Computed values

the gas-phase dissociative electron attachment e⁻ + BCl2(OMe) → BCl2⁻ + OCH3 by r2SCAN-D4//ωB97X-D3(BJ) (remark: not checked against measurements) => 0 K thermochemical limit for the reaction 4.35 eV
gaseous LaCl3(AsH3) by PBE0-D3(BJ) => d_La-Cl (central atom-ligand bond) 2.592 angstrom, d_La-As (central atom-ligand bond) 3.171 angstrom, intrinsic atomic orbital charge on the central La 1.05 e, q_Bader(La), central atom 2.06 e
amorphous SiO₂ film surface with an areal OH density of 4.1/nm², MoCl5 adsorbed on a full inhibitor layer of butylphosphonic acid (bound by BuPO3H2 + OH* → PC4H10O3* + H2O; 3.4 per nm²), less one molecule per cell,, supercell area 1.45 nm², p_gas = 10 Pa by transition-state theory on optB88-vdW//r2SCAN+rVV10 (remark: not checked against measurements; one patch of a glass that a learned potential made; the slab has a lower form; with estimated vibrations) => lg θeq for molecular adsorption at 400 °C, with no reactions considered -0.3
indium mononitride, hydrogen dopant on a nitrogen site (H_N), q = +2 by PBEsol (partly with r2SCAN force constants) + T-matrix (remark: not checked against measurements; the defect's scattering is probably a little low; a weak resonance can come from the cell's size; the host's gap nearly or wholly closes in this functional; rough, as an atom is too loosely held to be harmonic) => phonon-scattering resonance frequency f_res 1.4 THz
AlCl₃ on amorphous Ta₂O₅ with 4.7 OH/nm², molecular adsorption, coverage 0.79 nm⁻² by HSE06-D3//r2SCAN+rVV10 (remark: not checked against measurements; partly dissociated, with a bond stretched by over 18%; one small patch, and a learned potential made the glass; counts from the monomer, though the vapour can be largely dimers; the surface is metastable, as it has a lower form) => adsorbate binding energy Eb (more negative = stronger binding) -2.81 eV
the gas-phase dissociative ionization e⁻ + CoH(CO)2 → Co(CO)2⁺ + H + 2 e⁻ by r2SCAN-D4//ωB97X-D3(BJ) (remark: not checked against measurements) => 0 K thermochemical limit for the reaction 9.53 eV
the reaction CNC(CH3)(O)NC* → CH3C(O)NC* + CN* on Rh(111) by harmonic transition-state theory on optB88-vdW//rev-vdW-DF2 (remark: the same calculation in rev-vdW-DF2 missed its lab check on barriers) => log10 of the forward rate constant in s⁻¹ at 200 °C 12.9, log10 of the forward rate constant in s⁻¹ at 300 °C 13.0, log10 of the forward rate constant in s⁻¹ at 400 °C 13.0, log10 of the reverse rate coefficient in s⁻¹ per surface site at 300 °C, for unit coverages of the reacting species 4.3
polar orthorhombic (Pca21) Hf0.5Zr0.5O2 with Ge on 3.12% of the cation sites and Ti on 3.12% of the cation sites, stress-free, one quasi-random Hf15Zr15GeTiO64 cell, single domain, axis 1 the long one and 3 along the polarization as counted from fluorite by HSE (remark: not checked against measurements) => d33 piezoelectric coefficient -2.1 pm/V, d31 piezoelectric coefficient -9.7 pm/V, d32 piezoelectric coefficient -1.7 pm/V, d15 piezoelectric coefficient -9.1 pm/V, d24 piezoelectric coefficient 8.4 pm/V, piezoelectric strain coefficient d33,f of a laterally clamped film, along c -4.38 pm/V
β-Si3N4(0001) with 6.0 F and 6.0 NH per nm², etch step (*N)2(*NH)SiF + HF(g) → (*N)2SiF2···*NH2 (HF adding across the Si-N back bond (to *NH)), 1.50 nm² cell by RPBE//r2SCAN+rVV10 (remark: r2SCAN+rVV10 missed its lab check on barriers) => activation energy from the adsorbed state 1.47 eV, transition state energy ETS referenced to the free reactants 1.48 eV, reverse activation energy 0.71 eV
Mg/Ti co-substituted wurtzite AlN with cation-site fractions of 25% Mg and 25% Ti, fully relaxed, one Al₂₄Mg₁₂Ti₁₂N₄₈ SQS, lowest unconstrained polarization switching pathway found for 48 f.u. by r2SCAN+rVV10 (remark: not checked against measurements; its saddle is one of uniform reversal) => energy barrier for polarization reversal 37.2 meV per formula unit
gas-phase dissociation HfCl3(NEtMe) → HfCl2(NEtMe) + Cl by r2SCAN-D4//ωB97X-D3(BJ) (remark: not checked against measurements) => ΔE_diss(0 K) 5.32 eV
[Al(C₁₀H₁₂N₂O₈)(OH)]2− in water, octahedral, singlet, ligand bound by 2 amine N and 3 carboxyl O; ligand, in any protonation state: ethylenediaminetetraacetate by B3LYP-D4/C-PCM with no outer waters => largest harmonic vibrational wave number ν̃ 3851 1/cm
tetragonal tantalum monophosphide in I4₁md, tetragonal, unsupported nanowire of diameter 0.41 nm with its axis along [110], made, 4 atoms/cell, cell formula Ta₂P₂ by RPBE on rescaled r2SCAN geometries => g(EF), electronic density of states per atom at the Fermi level 0.466 states/(eV atom)
gaseous SnCl2(OEt)⁻, singlet, anion of: dichloro(ethoxo)tin by ωB97X-D3(BJ) => Sn–Cl distance (center to ligand) 2.482 angstrom, Sn-O internuclear distance 2.017 angstrom, Cl–Sn–Cl angle 95 degrees, smallest Cl–Sn–O bond angle 95 degrees, largest chlorine–tin–oxygen bond angle 96 degrees
Si2N2O in Cmc21, P on Si's site next to interstitial H, charge +1, spin 1/2, about C1 symmetry, nucleus: H with 2 O at 2.40 to 2.44 Å and 2 N at 2.52 to 2.54 Å, part of the defect and with the most spin by HSE (remark: this charge is never the stable one) => isotropic component of the ¹H hyperfine tensor 1421 MHz, ¹H anisotropic hyperfine constant b (A∥ = a + 2b) 0.78 MHz, site spin magnetisation (Voronoi-cell integration) 0.858 electrons, integrated s spin density inside the atomic PAW sphere 0.380 electrons
gas-phase reaction SiH3CH3 → SiHCH3 + H2 by ωB97M(2)//PBE0-D3(BJ) (remark: the same calculation in ωB97M-V missed its lab check on main-group barriers) => Eyring activation enthalpy at 298 K (single step) 262.7 kJ/mol